Computed values

1. MnFeCo₂₀Ni₂ [Amm2, No. 38]: BEEF-vdW net moment 1.54 μB/atom
2. ordered Co₂Si₀.₅Ge₀.₅ [Pmn2₁, No. 31]: DFT-LDA net moment 0.16 μB/atom
3. PdNi₄Ag [F4̄3m, No. 216], cell parameters taken from PdCu₄Ag: TPSS net moment 0.37 μB/atom
4. ordered VSe₁.₅Te₀.₅ [R3m, No. 160], cell parameters taken from Mo₂Se₃Te: HSE06 hybrid DFT net moment 0.35 μB/atom
5. Ni₈CuAg [P4/m, No. 83], cell parameters taken from Pt₈CuAg: HSE06 hybrid DFT net moment 0.79 μB/atom
6. Ni₅Ag₄ [I4/mmm, No. 139], cell parameters taken from Pd₅Ag₄: DFT-LDA net moment 0.29 μB/atom
7. TiOsFeAl [F4̄3m, No. 216], ε_biax = +3.6% in the (001) plane: DFT-LDA net moment 0.15 μB/atom
8. TaNi [Pm3̄m, No. 221], cell parameters taken from TaCu: HISS net moment 0.49 μB/atom
9. CoMnNi₄ [Pm, No. 6], cell parameters taken from CoPtNi₄: r2SCAN meta-GGA net moment 1.41 μB/atom
10. trirutile CuTa₂O₆, under uniaxial strain of -3% in the [110] direction: DFT (PBEsol) net moment 0.11 μB/atom
11. β-BiFeO₃ [Pnma, No. 62], at p = 2 GPa: HSE06 hybrid DFT (remark: not the ground state) net moment 1.00 μB/atom; vs lab value: BiFeO3 (perovskite): saturation moment per atom = 0.01 μB (in a saturating field, 5 K, weak ferromagnetism of canted antiferromagnet, epitaxial film, SQUID magnetometry)
12. FeCo2Ga [Fm-3m]: HSE06 hybrid DFT net moment 1.46 μB/atom; vs lab value: saturation moment per atom = 1.3 μB (low temperature compared to Tc, SQUID magnetometry)